Relaxed structures from a DFT study of the reaction O-H* + GaMe3 → O-GaMe2* + CH4 (first ligand exchange) on hydroxylated α-Al2O3(0001), with 5.1 terminal OH and 5.1 bridging OH per nm²

They can include metastable forms, forms that only their symmetry keeps from distorting, and reference structures, such as a clean host or a free molecule. Many lattices were held, and may come from another functional. Learned potentials proposed many of the starting structures, and made any amorphous part.

A slab (56 Al, 3 C, 1 Ga, 37 H and 98 O atoms), relaxed in r2SCAN+rVV10 with the first 56 atoms held:
195
Lattice="12.5758 0 0 -6.2879 10.891 0 0 0 27.5" pbc="T T F"
H 12.078 0.426 6.001
H 7.579 1.984 6.002
H 3.086 3.545 6.004
H -1.402 5.098 6.001
H 6.686 6.653 6.001
H 2.189 8.203 6
H -2.3 9.76 6
O 7.993 1.37 6.608
O 3.509 2.935 6.608
O -0.982 4.489 6.608
O 7.103 6.042 6.608
O 2.608 7.594 6.608
O -1.886 9.149 6.608
O 6.199 10.703 6.608
H 1.772 1.181 8.071
H 9.855 2.739 8.071
H 5.36 4.297 8.069
H 0.868 5.855 8.068
H -3.622 7.409 8.068
H 4.464 8.963 8.068
H -0.028 10.52 8.068
Al 7.934 1.521 8.303
Al 3.443 3.078 8.302
Al -1.048 4.634 8.303
Al 7.036 6.189 8.303
Al 2.545 7.744 8.302
Al -1.947 9.3 8.302
Al 6.138 10.856 8.303
O 1.209 1.086 8.858
O 9.294 2.642 8.858
O 4.803 4.198 8.859
O 0.311 5.755 8.858
O -4.18 7.31 8.858
O 3.904 8.866 8.857
O -0.588 10.422 8.856
O 10.981 0.625 9.012
O 3.784 1.529 9.038
O 6.489 2.181 9.012
O -0.707 3.085 9.038
O 1.997 3.737 9.012
O 7.378 4.64 9.038
O -2.493 5.293 9.012
O 2.887 6.196 9.038
O 5.591 6.848 9.012
O -1.605 7.752 9.038
O 1.1 8.405 9.012
O 6.479 9.307 9.038
O -3.392 9.96 9.012
O 1.988 10.864 9.038
Al 5.336 1.127 9.858
Al 0.844 2.683 9.858
Al 8.929 4.239 9.858
Al 4.438 5.794 9.858
Al -0.054 7.351 9.858
Al -4.545 8.906 9.858
Al 3.54 10.462 9.858
Al 2.732 0.52 10.202
Al 10.816 2.076 10.2
Al 6.325 3.632 10.202
Al 1.834 5.188 10.2
Al -2.659 6.744 10.2
Al 5.426 8.299 10.2
Al 0.934 9.857 10.202
O 4.306 0.082 11.098
O 6.745 0.551 11.13
O 9.606 0.964 11.14
O -0.185 1.635 11.092
O 2.256 2.105 11.128
O 5.118 2.52 11.144
O 7.897 3.193 11.1
O 10.336 3.66 11.124
O 0.627 4.076 11.136
O 3.408 4.747 11.099
O 5.847 5.215 11.129
O 8.708 5.629 11.141
O -1.085 6.304 11.096
O 1.355 6.774 11.126
O 4.218 7.187 11.139
O 7 7.858 11.096
O -3.137 8.325 11.125
O -0.275 8.743 11.14
O 2.506 9.417 11.098
O 4.945 9.883 11.122
O -4.765 10.298 11.135
Al 12.56 0.003 11.946
Al -0.913 4.67 11.945
Al 8.069 1.562 11.96
Al 3.579 3.115 11.961
Al 7.171 6.228 11.955
Al 2.679 7.785 11.954
Al -1.815 9.34 11.954
Al 5.405 1.031 12.463
Al 0.92 2.584 12.454
Al 8.997 4.145 12.456
Al 4.505 5.699 12.458
Al 0.015 7.258 12.457
Al -4.476 8.809 12.457
Al 3.603 10.366 12.456
O 8.353 0.076 13.279
O 11.22 0.485 13.273
O 1.089 0.955 13.31
O 3.869 1.632 13.282
O 6.73 2.049 13.299
O 9.168 2.514 13.319
O -0.619 3.184 13.257
O 2.241 3.601 13.288
O 4.678 4.069 13.325
O 7.46 4.738 13.282
O -2.256 5.155 13.286
O 0.191 5.624 13.31
O 2.967 6.298 13.271
O 5.829 6.709 13.286
O 8.27 7.175 13.318
O -1.525 7.848 13.276
O 1.338 8.27 13.288
O 3.776 8.736 13.313
O 6.555 9.404 13.262
O -3.153 9.817 13.274
O -0.709 10.29 13.316
Al 2.66 0.509 14.228
Al 10.751 2.061 14.199
Al 6.246 3.632 14.22
Al 1.766 5.186 14.211
Al -2.732 6.741 14.226
Al 5.35 8.297 14.212
Al 0.856 9.855 14.226
Al -0.83 4.58 14.528
Al 2.743 7.696 14.549
Al -1.75 9.239 14.547
Al 6.34 10.796 14.535
Al 8.136 1.469 14.56
Al 3.649 3.021 14.563
Al 7.231 6.141 14.55
O 6.978 0.429 15.423
O 9.69 1.063 15.37
O 2.489 1.978 15.415
O 5.21 2.616 15.397
O -1.971 3.511 15.373
O 0.711 4.175 15.373
O 6.087 5.081 15.412
O 8.776 5.729 15.392
O 1.596 6.638 15.401
O 4.294 7.287 15.371
O -2.909 8.193 15.407
O -0.196 8.836 15.382
O 5.182 9.749 15.391
O -4.696 10.397 15.36
O -0.32 1.498 15.523
O -1.223 6.168 15.534
O 6.867 7.732 15.547
O -2.14 10.829 15.5
O 7.803 3.071 15.603
O 3.285 4.624 15.562
O 2.375 9.294 15.559
Al 5.496 1.04 16.115
Al 1.026 2.618 16.103
Al 9.176 4.182 16.063
Al 4.64 5.748 16.119
Al 0.141 7.282 16.11
Al -4.354 8.864 16.12
Al 3.743 10.408 16.113
H 11.719 1.386 16.328
H 2.707 4.535 16.339
H 6.309 7.652 16.341
H 1.809 9.208 16.347
H 7.219 2.971 16.378
H -1.733 6.057 16.358
H -2.598 10.723 16.358
O 5.079 0.78 17.741
O 0.807 2.736 17.791
O 9.537 4.309 17.771
O 4.581 5.914 17.811
O 0.005 7.3 17.803
O -4.519 9.051 17.794
O 3.69 10.575 17.804
H 6.353 3.652 17.927
H 10.321 3.813 18.039
H 1.151 2.104 18.423
H 7.356 2.249 18.447
H 5.049 5.373 18.447
H 0.47 6.712 18.397
H 4.112 9.975 18.42
H 5.436 1.247 18.495
H -4.264 8.425 18.474
C 6.902 3.198 18.766
H 7.366 6.624 18.766
H 6.15 2.957 19.526
Ga 8.35 4.363 19.503
C 7.975 6.296 19.614
H -3.653 6.846 19.618
H 9.88 2.463 20.331
H 7.434 6.563 20.527
C 9.658 3.478 20.68
H -1.977 4.037 20.725
H 9.287 3.395 21.705

A slab (56 Al, 3 C, 1 Ga, 37 H and 98 O atoms), relaxed in r2SCAN+rVV10 with the first 56 atoms held:
195
Lattice="12.5758 0 0 -6.2879 10.891 0 0 0 27.5" pbc="T T F"
H 12.078 0.426 6.001
H 7.579 1.984 6.002
H 3.086 3.545 6.004
H -1.402 5.098 6.001
H 6.686 6.653 6.001
H 2.189 8.203 6
H -2.3 9.76 6
O 7.993 1.37 6.608
O 3.509 2.935 6.608
O -0.982 4.489 6.608
O 7.103 6.042 6.608
O 2.608 7.594 6.608
O -1.886 9.149 6.608
O 6.199 10.703 6.608
H 1.772 1.181 8.071
H 9.855 2.739 8.071
H 5.36 4.297 8.069
H 0.868 5.855 8.068
H -3.622 7.409 8.068
H 4.464 8.963 8.068
H -0.028 10.52 8.068
Al 7.934 1.521 8.303
Al 3.443 3.078 8.302
Al -1.048 4.634 8.303
Al 7.036 6.189 8.303
Al 2.545 7.744 8.302
Al -1.947 9.3 8.302
Al 6.138 10.856 8.303
O 1.209 1.086 8.858
O 9.294 2.642 8.858
O 4.803 4.198 8.859
O 0.311 5.755 8.858
O -4.18 7.31 8.858
O 3.904 8.866 8.857
O -0.588 10.422 8.856
O 10.981 0.625 9.012
O 3.784 1.529 9.038
O 6.489 2.181 9.012
O -0.707 3.085 9.038
O 1.997 3.737 9.012
O 7.378 4.64 9.038
O -2.493 5.293 9.012
O 2.887 6.196 9.038
O 5.591 6.848 9.012
O -1.605 7.752 9.038
O 1.1 8.405 9.012
O 6.479 9.307 9.038
O -3.392 9.96 9.012
O 1.988 10.864 9.038
Al 5.336 1.127 9.858
Al 0.844 2.683 9.858
Al 8.929 4.239 9.858
Al 4.438 5.794 9.858
Al -0.054 7.351 9.858
Al -4.545 8.906 9.858
Al 3.54 10.462 9.858
Al 2.732 0.522 10.201
Al 10.812 2.077 10.198
Al 6.323 3.632 10.202
Al 1.835 5.188 10.201
Al -2.66 6.745 10.2
Al 5.428 8.297 10.204
Al 0.935 9.857 10.199
O 4.3 0.08 11.099
O 6.74 0.543 11.116
O 9.605 0.958 11.13
O -0.188 1.638 11.096
O 2.252 2.108 11.127
O 5.11 2.52 11.132
O 7.895 3.197 11.091
O 10.338 3.668 11.117
O 0.624 4.078 11.137
O 3.407 4.749 11.102
O 5.846 5.217 11.13
O 8.709 5.636 11.141
O -1.087 6.307 11.1
O 1.355 6.772 11.13
O 4.221 7.187 11.142
O 7.003 7.858 11.107
O -3.136 8.328 11.134
O -0.274 8.741 11.143
O 2.508 9.412 11.097
O 4.949 9.881 11.127
O -4.765 10.298 11.142
Al 12.558 0.006 11.948
Al -0.917 4.673 11.944
Al 8.062 1.56 11.952
Al 3.585 3.119 11.959
Al 7.17 6.22 11.965
Al 2.684 7.781 11.952
Al -1.813 9.342 11.958
Al 8.985 4.142 12.449
Al 5.399 1.036 12.454
Al 0.917 2.589 12.451
Al 4.517 5.686 12.471
Al 0.013 7.261 12.456
Al -4.477 8.812 12.461
Al 3.6 10.371 12.451
O 8.357 0.074 13.27
O 11.221 0.484 13.28
O 1.084 0.96 13.316
O 3.855 1.632 13.271
O 6.71 2.027 13.258
O 9.192 2.497 13.252
O -0.623 3.191 13.263
O 2.232 3.606 13.286
O 4.692 4.066 13.339
O 7.465 4.767 13.28
O -2.266 5.16 13.292
O 0.184 5.629 13.317
O 2.971 6.302 13.277
O 5.83 6.721 13.296
O 8.277 7.187 13.348
O -1.524 7.857 13.285
O 1.338 8.27 13.292
O 3.779 8.741 13.322
O 6.561 9.41 13.279
O -3.156 9.824 13.298
O -0.717 10.288 13.311
Al 2.661 0.526 14.222
Al 10.731 2.073 14.178
Al 1.76 5.187 14.208
Al -2.73 6.745 14.221
Al 5.349 8.302 14.214
Al 0.858 9.867 14.2
Al 6.298 3.594 14.324
Al 8.107 1.507 14.545
Al 3.642 3.03 14.545
Al -0.855 4.581 14.532
Al 2.746 7.7 14.549
Al -6.238 10.809 14.541
Al 7.234 6.139 14.563
Al -1.743 9.264 14.558
O 6.99 0.394 15.399
O 9.68 1.087 15.363
O 2.472 1.986 15.408
O 5.14 2.629 15.413
O 7.711 3.032 15.394
O -2.006 3.532 15.383
O 0.688 4.19 15.386
O 6.081 5.117 15.439
O 1.597 6.641 15.405
O 4.295 7.302 15.393
O -2.888 8.199 15.43
O -0.19 8.842 15.389
O 5.185 9.76 15.413
O -4.689 10.414 15.382
O -0.329 1.512 15.534
O 3.256 4.634 15.537
O 8.789 5.721 15.461
O -1.223 6.182 15.537
O -2.091 10.869 15.548
O 6.879 7.748 15.565
O 2.39 9.291 15.571
Al 8.992 4.04 15.924
Al 5.591 1.12 16.132
Al 1.017 2.63 16.094
Al 4.615 5.742 16.109
Al 0.142 7.284 16.092
Al -4.343 8.872 16.11
Al 3.73 10.434 16.089
H 11.676 1.412 16.315
H 2.694 4.542 16.324
H -1.845 6.079 16.275
H 6.3 7.653 16.34
H 1.77 9.229 16.317
H -2.631 10.78 16.351
H 8.965 2.645 17.739
O 9.068 3.61 17.704
O 5.459 1.094 17.845
O 0.87 2.722 17.807
O 4.469 5.83 17.816
O 0.104 7.31 17.814
O -4.424 8.999 17.817
O 3.693 10.687 17.792
H 5.862 0.383 18.346
H -3.529 6.41 18.292
H 0.784 6.824 18.285
H 1.331 2.081 18.351
H 4.85 5.149 18.372
H -3.856 8.496 18.399
H 4.12 10.074 18.393
H -1.82 6.653 18.777
H 6.339 3.218 19.031
C -2.779 6.204 19.062
Ga 9.945 4.29 19.239
H 7.001 4.839 19.404
C 6.671 3.888 19.827
H 10.134 1.885 19.961
H -0.881 2.719 20.01
H -3.103 6.649 20.007
C 10.633 2.81 20.259
H 7.489 3.406 20.372
H 5.858 4.071 20.53
H 10.531 2.961 21.334

A slab (56 Al, 3 C, 1 Ga, 37 H and 98 O atoms), relaxed in r2SCAN+rVV10 with the first 56 atoms held:
195
Lattice="12.5758 0 0 -6.2879 10.891 0 0 0 27.5" pbc="T T F"
H 12.078 0.426 6
H 7.579 1.984 6.002
H 3.086 3.545 6.004
H -1.402 5.098 6.001
H 6.686 6.653 6.001
H 2.189 8.203 6
H -2.3 9.76 6
O 7.993 1.371 6.608
O 3.509 2.935 6.607
O -0.982 4.489 6.608
O 7.103 6.043 6.608
O 2.608 7.594 6.608
O -1.886 9.149 6.608
O 6.199 10.703 6.608
H 1.772 1.181 8.071
H 9.855 2.739 8.071
H 5.36 4.297 8.069
H 0.868 5.855 8.068
H -3.622 7.409 8.069
H 4.464 8.963 8.069
H -0.028 10.52 8.068
Al 7.934 1.521 8.303
Al 3.443 3.078 8.303
Al -1.048 4.633 8.303
Al 7.036 6.189 8.303
Al 2.545 7.744 8.303
Al -1.947 9.3 8.302
Al 6.138 10.855 8.303
O 1.209 1.086 8.858
O 9.293 2.642 8.858
O 4.803 4.198 8.859
O 0.311 5.755 8.858
O -4.18 7.31 8.858
O 3.904 8.866 8.857
O -0.588 10.422 8.857
O 10.981 0.625 9.012
O 3.784 1.529 9.037
O 6.489 2.181 9.012
O -0.707 3.085 9.038
O 1.997 3.737 9.011
O 7.378 4.64 9.038
O -2.493 5.293 9.012
O 2.887 6.196 9.038
O 5.591 6.848 9.012
O -1.605 7.752 9.038
O 1.1 8.405 9.012
O 6.479 9.307 9.038
O -3.392 9.96 9.012
O 1.988 10.864 9.038
Al 5.336 1.127 9.858
Al 0.844 2.683 9.858
Al 8.929 4.239 9.858
Al 4.438 5.794 9.858
Al -0.054 7.351 9.858
Al -4.545 8.906 9.858
Al 3.539 10.462 9.858
Al 2.733 0.519 10.202
Al 10.817 2.075 10.2
Al 6.325 3.632 10.203
Al 1.833 5.188 10.199
Al -2.658 6.744 10.202
Al 5.427 8.299 10.2
Al 0.935 9.857 10.202
O 4.306 0.081 11.098
O 6.745 0.552 11.131
O 9.606 0.965 11.139
O -0.184 1.634 11.091
O 2.256 2.103 11.124
O 5.117 2.519 11.143
O 7.897 3.193 11.101
O 10.335 3.66 11.125
O 0.627 4.076 11.133
O 3.408 4.748 11.095
O 5.848 5.215 11.129
O 8.707 5.629 11.143
O -1.085 6.303 11.096
O 1.353 6.773 11.124
O 4.218 7.187 11.138
O 7.002 7.858 11.097
O -3.136 8.326 11.129
O -0.275 8.743 11.14
O 2.507 9.416 11.095
O 4.947 9.882 11.121
O -4.763 10.297 11.138
Al 12.56 0.001 11.947
Al -0.912 4.67 11.946
Al 8.07 1.562 11.96
Al 3.577 3.117 11.954
Al 7.17 6.229 11.958
Al 2.678 7.784 11.951
Al -1.812 9.341 11.957
Al 5.406 1.033 12.463
Al 0.918 2.582 12.451
Al 8.996 4.145 12.459
Al 4.504 5.7 12.455
Al 0.014 7.255 12.458
Al -4.472 8.807 12.46
Al 3.604 10.366 12.454
O 8.355 0.076 13.273
O 11.222 0.483 13.271
O 1.089 0.953 13.311
O 3.866 1.627 13.279
O 6.731 2.053 13.302
O 9.166 2.513 13.319
O -0.621 3.182 13.251
O 2.239 3.595 13.279
O 4.675 4.069 13.315
O 7.459 4.737 13.29
O -2.256 5.158 13.289
O 0.19 5.621 13.308
O 2.965 6.298 13.265
O 5.832 6.709 13.284
O 8.272 7.174 13.326
O -1.524 7.849 13.278
O 1.339 8.27 13.283
O 3.777 8.736 13.308
O 6.56 9.403 13.264
O -3.15 9.821 13.286
O -0.711 10.292 13.318
Al 2.657 0.513 14.22
Al 10.75 2.058 14.194
Al 6.236 3.637 14.218
Al 1.765 5.181 14.213
Al -2.73 6.738 14.234
Al 5.349 8.295 14.207
Al 0.861 9.853 14.219
Al -0.833 4.575 14.528
Al 2.743 7.693 14.543
Al -6.231 10.794 14.54
Al 8.14 1.472 14.562
Al 3.642 3.019 14.551
Al 7.232 6.137 14.558
Al -1.744 9.244 14.554
O 6.984 0.416 15.405
O 9.694 1.055 15.365
O 2.49 1.971 15.415
O 5.2 2.62 15.38
O -1.98 3.504 15.359
O 0.706 4.166 15.366
O 6.074 5.087 15.416
O 8.777 5.723 15.405
O 1.593 6.636 15.394
O 4.297 7.288 15.36
O -2.898 8.192 15.409
O -0.192 8.836 15.375
O 5.187 9.745 15.391
O -4.684 10.391 15.367
O -0.317 1.493 15.525
O 3.266 4.618 15.524
O 7.802 3.065 15.643
O -1.213 6.157 15.557
O 6.872 7.732 15.555
O 2.381 9.286 15.555
O -2.111 10.84 15.559
Al 5.537 1.068 16.118
Al 1.028 2.617 16.105
Al 9.184 4.178 16.089
Al 4.611 5.743 16.108
Al 0.146 7.286 16.111
Al -4.345 8.852 16.124
Al 3.745 10.403 16.11
H 11.721 1.383 16.329
H 2.733 4.532 16.335
H 6.305 7.65 16.342
H 1.828 9.18 16.35
H 7.196 2.973 16.401
H -1.72 6.017 16.379
H -2.658 10.734 16.358
O 5.465 1.202 17.811
O 0.797 2.732 17.788
O 9.661 4.314 17.766
O 4.37 5.849 17.785
O 0.054 7.415 17.803
O -4.448 9.013 17.808
O 3.683 10.569 17.8
H 10.408 3.743 17.99
H 6.82 5.007 18.131
H 5.867 0.591 18.429
H 1.176 2.149 18.446
H 4.864 5.315 18.414
H 0.478 6.832 18.432
H 4.099 9.983 18.432
H -4.028 8.448 18.461
H 6.708 3.4 18.897
H -2.708 7.005 18.975
C 6.958 4.453 19.068
Ga 8.823 4.757 19.672
H 6.243 4.852 19.798
C -3.211 6.654 19.885
H -4.077 7.292 20.092
H 9.559 2.347 20.253
C 9.805 3.343 20.635
H -1.687 3.483 20.555
H -2.5 6.795 20.704
H 9.563 3.354 21.702

A slab (56 Al, 3 C, 1 Ga, 37 H and 98 O atoms), relaxed in r2SCAN+rVV10 with the first 56 atoms held:
195
Lattice="12.5758 0 0 -6.2879 10.891 0 0 0 27.5" pbc="T T F"
H 12.078 0.426 6
H 7.579 1.984 6.002
H 3.086 3.545 6.004
H -1.402 5.098 6.001
H 6.686 6.653 6.001
H 2.189 8.203 6
H -2.3 9.76 6
O 7.993 1.371 6.608
O 3.509 2.935 6.607
O -0.982 4.489 6.608
O 7.103 6.043 6.608
O 2.608 7.594 6.608
O -1.886 9.149 6.608
O 6.199 10.703 6.608
H 1.772 1.181 8.071
H 9.855 2.739 8.071
H 5.36 4.297 8.069
H 0.868 5.855 8.068
H -3.622 7.409 8.069
H 4.464 8.963 8.069
H -0.028 10.52 8.068
Al 7.934 1.521 8.303
Al 3.443 3.078 8.303
Al -1.048 4.633 8.303
Al 7.036 6.189 8.303
Al 2.545 7.744 8.303
Al -1.947 9.3 8.302
Al 6.138 10.855 8.303
O 1.209 1.086 8.858
O 9.293 2.642 8.858
O 4.803 4.198 8.859
O 0.311 5.755 8.858
O -4.18 7.31 8.858
O 3.904 8.866 8.857
O -0.588 10.422 8.857
O 10.981 0.625 9.012
O 3.784 1.529 9.037
O 6.489 2.181 9.012
O -0.707 3.085 9.038
O 1.997 3.737 9.011
O 7.378 4.64 9.038
O -2.493 5.293 9.012
O 2.887 6.196 9.038
O 5.591 6.848 9.012
O -1.605 7.752 9.038
O 1.1 8.405 9.012
O 6.479 9.307 9.038
O -3.392 9.96 9.012
O 1.988 10.864 9.038
Al 5.336 1.127 9.858
Al 0.844 2.683 9.858
Al 8.929 4.239 9.858
Al 4.438 5.794 9.858
Al -0.054 7.351 9.858
Al -4.545 8.906 9.858
Al 3.539 10.462 9.858
Al 2.732 0.52 10.202
Al 10.816 2.075 10.2
Al 6.324 3.632 10.202
Al 1.834 5.188 10.201
Al -2.658 6.744 10.201
Al 5.426 8.3 10.201
Al 0.934 9.857 10.202
O 4.306 0.082 11.097
O 6.745 0.551 11.13
O 9.605 0.964 11.14
O -0.185 1.636 11.091
O 2.256 2.105 11.126
O 5.118 2.52 11.143
O 7.897 3.193 11.099
O 10.336 3.66 11.124
O 0.627 4.076 11.135
O 3.409 4.747 11.099
O 5.847 5.215 11.129
O 8.708 5.629 11.141
O -1.085 6.304 11.096
O 1.355 6.774 11.126
O 4.218 7.187 11.14
O 7 7.857 11.097
O -3.137 8.324 11.124
O -0.275 8.743 11.14
O 2.506 9.417 11.098
O 4.945 9.883 11.121
O -4.765 10.298 11.134
Al 12.56 0.003 11.945
Al -0.913 4.671 11.946
Al 8.069 1.562 11.958
Al 3.579 3.115 11.959
Al 7.171 6.228 11.956
Al 2.679 7.785 11.954
Al -1.816 9.34 11.954
Al 5.405 1.031 12.462
Al 0.92 2.585 12.454
Al 8.997 4.145 12.456
Al 4.505 5.699 12.458
Al 0.014 7.258 12.458
Al -4.476 8.808 12.458
Al 3.603 10.367 12.455
O 8.352 0.075 13.278
O 11.22 0.487 13.272
O 1.088 0.956 13.307
O 3.869 1.632 13.279
O 6.73 2.049 13.298
O 9.168 2.515 13.318
O -0.62 3.184 13.257
O 2.242 3.601 13.285
O 4.679 4.069 13.325
O 7.46 4.738 13.284
O -2.257 5.156 13.288
O 0.191 5.624 13.309
O 2.967 6.298 13.271
O 5.83 6.709 13.287
O 8.271 7.174 13.321
O -1.525 7.848 13.276
O 1.337 8.27 13.289
O 3.775 8.736 13.312
O 6.554 9.404 13.259
O -3.153 9.817 13.272
O -0.709 10.289 13.316
Al 2.66 0.509 14.224
Al 10.75 2.062 14.199
Al 6.246 3.631 14.219
Al 1.765 5.186 14.211
Al -2.732 6.74 14.228
Al 5.349 8.297 14.21
Al 0.855 9.855 14.225
Al -0.831 4.579 14.529
Al 2.743 7.697 14.55
Al -1.75 9.239 14.548
Al 6.339 10.797 14.533
Al 8.135 1.469 14.558
Al 3.65 3.021 14.561
Al 7.232 6.14 14.554
O 6.977 0.428 15.422
O 9.689 1.063 15.367
O 2.49 1.977 15.41
O 5.21 2.615 15.395
O -1.972 3.512 15.374
O 0.711 4.174 15.37
O 6.086 5.08 15.413
O 8.778 5.726 15.399
O 1.595 6.638 15.401
O 4.295 7.287 15.369
O -2.91 8.193 15.409
O -0.196 8.836 15.382
O 5.181 9.749 15.388
O -4.696 10.397 15.351
O -0.319 1.497 15.527
O -1.222 6.168 15.536
O -2.141 10.828 15.501
O 7.799 3.069 15.6
O 3.285 4.622 15.562
O 6.87 7.732 15.554
O 2.378 9.295 15.564
Al 5.495 1.039 16.114
Al 1.03 2.617 16.102
Al 9.173 4.176 16.066
Al 4.639 5.749 16.118
Al 0.142 7.282 16.112
Al -4.354 8.87 16.121
Al 3.746 10.411 16.113
H 11.722 1.381 16.332
H 2.712 4.529 16.343
H 6.306 7.653 16.344
H 1.807 9.21 16.348
H 7.212 2.973 16.373
H -1.732 6.056 16.359
H -2.602 10.723 16.357
O 5.078 0.784 17.741
O 0.834 2.74 17.791
O 9.512 4.271 17.78
O 4.577 5.92 17.811
O 0.007 7.301 17.805
O -4.509 9.102 17.791
O 3.712 10.6 17.803
H 6.32 3.658 17.912
H 10.283 3.761 18.059
H 1.195 2.112 18.418
H 5.035 5.37 18.446
H 0.477 6.718 18.401
H 4.14 10.012 18.425
H 5.428 1.256 18.495
H 7.302 2.271 18.5
H -4.281 8.477 18.482
H 7.345 6.655 18.692
C 6.851 3.233 18.777
H -3.606 6.847 19.416
H 6.083 3.026 19.533
Ga 8.304 4.402 19.494
C 7.998 6.35 19.516
H 9.824 2.534 20.412
H 7.539 6.698 20.446
C 9.554 3.541 20.747
H -2.101 4.122 20.863
H 9.111 3.44 21.743

A slab (56 Al, 3 C, 1 Ga, 37 H and 98 O atoms), relaxed in r2SCAN+rVV10 with the first 56 atoms held:
195
Lattice="12.5758 0 0 -6.2879 10.891 0 0 0 27.5" pbc="T T F"
H 12.078 0.426 6
H 7.579 1.984 6.002
H 3.086 3.545 6.004
H -1.402 5.098 6.001
H 6.686 6.653 6.001
H 2.189 8.203 6
H -2.3 9.76 6
O 7.993 1.371 6.608
O 3.509 2.935 6.607
O -0.982 4.489 6.608
O 7.103 6.043 6.608
O 2.608 7.594 6.608
O -1.886 9.149 6.608
O 6.199 10.703 6.608
H 1.772 1.181 8.071
H 9.855 2.739 8.071
H 5.36 4.297 8.069
H 0.868 5.855 8.068
H -3.622 7.409 8.069
H 4.464 8.963 8.069
H -0.028 10.52 8.068
Al 7.934 1.521 8.303
Al 3.443 3.078 8.303
Al -1.048 4.633 8.303
Al 7.036 6.189 8.303
Al 2.545 7.744 8.303
Al -1.947 9.3 8.302
Al 6.138 10.855 8.303
O 1.209 1.086 8.858
O 9.293 2.642 8.858
O 4.803 4.198 8.859
O 0.311 5.755 8.858
O -4.18 7.31 8.858
O 3.904 8.866 8.857
O -0.588 10.422 8.857
O 10.981 0.625 9.012
O 3.784 1.529 9.037
O 6.489 2.181 9.012
O -0.707 3.085 9.038
O 1.997 3.737 9.011
O 7.378 4.64 9.038
O -2.493 5.293 9.012
O 2.887 6.196 9.038
O 5.591 6.848 9.012
O -1.605 7.752 9.038
O 1.1 8.405 9.012
O 6.479 9.307 9.038
O -3.392 9.96 9.012
O 1.988 10.864 9.038
Al 5.336 1.127 9.858
Al 0.844 2.683 9.858
Al 8.929 4.239 9.858
Al 4.438 5.794 9.858
Al -0.054 7.351 9.858
Al -4.545 8.906 9.858
Al 3.539 10.462 9.858
Al 2.731 0.522 10.204
Al 10.817 2.075 10.201
Al 6.324 3.632 10.203
Al 1.835 5.187 10.201
Al -2.659 6.744 10.2
Al 5.428 8.299 10.201
Al 0.934 9.857 10.198
O 4.303 0.083 11.099
O 6.742 0.549 11.126
O 9.609 0.964 11.137
O -0.183 1.637 11.096
O 2.257 2.106 11.135
O 5.116 2.518 11.147
O 7.898 3.19 11.096
O 10.338 3.659 11.126
O 0.628 4.074 11.142
O 3.408 4.744 11.1
O 5.845 5.213 11.129
O 8.71 5.631 11.138
O -1.086 6.303 11.095
O 1.351 6.772 11.119
O 4.219 7.186 11.135
O 7.001 7.859 11.097
O -3.138 8.329 11.126
O -0.277 8.745 11.137
O 2.507 9.417 11.088
O 4.949 9.885 11.122
O -4.765 10.299 11.141
Al 2.679 7.786 11.938
Al 12.56 0.005 11.954
Al 8.069 1.558 11.95
Al 3.581 3.117 11.97
Al -0.915 4.671 11.953
Al 7.171 6.227 11.956
Al -1.815 9.341 11.952
Al 0.009 7.255 12.449
Al 5.401 1.033 12.459
Al 0.917 2.588 12.461
Al 8.999 4.142 12.458
Al 4.508 5.698 12.462
Al -4.478 8.809 12.46
Al 3.61 10.368 12.451
O 8.357 0.073 13.262
O 11.223 0.487 13.279
O 1.088 0.957 13.32
O 3.87 1.632 13.296
O 6.727 2.042 13.291
O 9.173 2.51 13.316
O -0.622 3.185 13.272
O 2.244 3.604 13.305
O 4.675 4.064 13.335
O 7.461 4.737 13.267
O -2.252 5.153 13.285
O 0.18 5.624 13.307
O 2.954 6.289 13.251
O 5.835 6.711 13.281
O 8.271 7.177 13.316
O -1.528 7.848 13.268
O 1.333 8.266 13.269
O 3.777 8.738 13.293
O 6.559 9.403 13.277
O -3.152 9.826 13.286
O -0.715 10.292 13.318
Al 2.653 0.519 14.226
Al 10.75 2.067 14.218
Al 6.257 3.624 14.216
Al 1.747 5.194 14.195
Al -2.735 6.733 14.217
Al 5.345 8.294 14.22
Al 0.864 9.842 14.205
Al 8.147 1.465 14.541
Al -0.841 4.576 14.55
Al 2.736 7.688 14.517
Al -1.754 9.236 14.542
Al 3.649 3.039 14.589
Al 7.239 6.132 14.552
Al 6.34 10.798 14.551
O 4.273 7.284 15.311
O 7.001 0.402 15.389
O 9.689 1.055 15.374
O 2.496 1.974 15.427
O 5.204 2.596 15.416
O -1.992 3.522 15.403
O 0.722 4.175 15.368
O 6.085 5.059 15.383
O 8.792 5.717 15.372
O 1.589 6.635 15.382
O -2.908 8.187 15.396
O -0.202 8.839 15.368
O 5.182 9.751 15.403
O -4.687 10.386 15.374
O -0.317 1.507 15.533
O 2.371 9.275 15.518
O 7.775 3.057 15.552
O -1.207 6.168 15.559
O 6.858 7.693 15.6
O -2.121 10.827 15.574
O 3.336 4.635 15.664
Al 5.546 1.026 16.075
Al 1.036 2.627 16.122
Al 9.135 4.174 16.113
Al 4.695 5.806 16.126
Al 0.15 7.293 16.107
Al -4.365 8.83 16.115
Al 3.726 10.39 16.104
H 11.727 1.41 16.342
H 7.2 2.981 16.333
H 1.859 9.144 16.336
H 2.672 4.588 16.373
H -1.753 6.041 16.354
H 6.351 7.496 16.427
H -2.679 10.687 16.361
O 5.089 6.427 17.674
O 5.683 0.886 17.809
O 0.842 2.716 17.803
O 9.06 4.316 17.808
O 0.237 7.319 17.803
O -4.338 9.043 17.801
O 3.523 10.473 17.793
H 6.453 0.389 18.108
H 4.464 3.728 18.132
H 1.281 2.159 18.45
H 9.53 3.75 18.421
H 5.406 5.842 18.369
H -0.286 7.845 18.405
H 3.933 9.867 18.411
H -4.1 8.388 18.455
H 2.72 0.782 18.61
H 6.12 3.847 18.789
C 5.079 3.598 19.031
C 3.079 0.976 19.628
Ga 4.915 1.713 19.62
H 4.715 4.3 19.787
H 2.395 1.687 20.108
H 2.994 0.028 20.166
H 7.316 1.187 20.439
C 6.307 0.926 20.777
H -0.055 10.725 20.821
H 6.213 1.29 21.805
